First-principles data

A Mn atom occupying an Al lattice site (MnAl) in aluminum nitride (isotropic average, +2 charge state, 2 unpaired spins, electron-phonon scattering not included) was studied in HSE06 (partly with r2SCAN force constants) + T-matrix and Boltzmann transport (remark: the same calculation in r2SCAN missed its lab check on dopants that give free carriers; the defect's scattering is probably a little low; leaves out scattering by the defect's spin or reorientation), where its k$_{L}$ (300 K, defect conc. 1e17 cm⁻³) equals 340 W/m·K, its phonon thermal conductivity at 300 K and a defect density of 1 × 10¹⁸ cm⁻³ equals 336 W/m·K, its phononic thermal conductivity at 300 K with 1 × 10¹⁹ defects per cubic centimetre equals 306 W/m·K, its phonon thermal conductivity at 300 K and a defect density of 1 × 10²⁰ cm⁻³ equals 192 W/m·K and its lattice thermal conductivity (LTC) with 1 × 10^21 defects/cm^3 at T = 300 K equals 78.3 W/m·K. The Ge-H pair ($\mathrm{Ge_{Ga}}$–$\mathrm{H_{i}}$) in β-gallium(III) oxide (charge 0, at a 4-fold site of Ga, C1 symmetry, local vibrational mode: the highest of 3, mainly a stretch of Ge-H) was studied in r2SCAN meta-GGA (remark: the neighbours' giving way would lower it by roughly 2%), where its anharmonic fundamental wavenumber without mode coupling equals 1954 cm-1, its anharmonic wavenumber of the first overtone equals 3862 cm-1, its ν$_{anh}$(0→1) with D replacing H equals 1402 cm-1, its ν(H)/ν(D) (anharmonic) equals 1.393 and its relative anharmonic correction to the harmonic frequency equals -2.4 %. the gas-phase dissociative ionization e⁻ + GeHEt → GeEt⁺ + H + 2 e⁻ was studied in ωB97M-V//ωB97X-D3(BJ) (remark: not checked against measurements), where its thermodynamic threshold energy at 0 K equals 9.64 eV. A Zn atom (bonded to 4 O; 3.06 Å from the defect) at an O vacancy (charge +2; the missing O was bonded to 3 In and 1 Ga; nearest metals Ga at 2.1 Å, In at 2.3 Å, In at 2.4 Å, In at 2.5 Å and Zn at 3.1 Å) in a-InGaZnO$_{4}$ was studied in r2SCAN meta-GGA (remark: such values missed their lab check; a learned potential made the glass; includes a lasting rearrangement of the glass), where its QCC C_Q for Zn-67 equals -23.6 MHz and its electric-field-gradient (EFG) asymmetry η equals 0.44.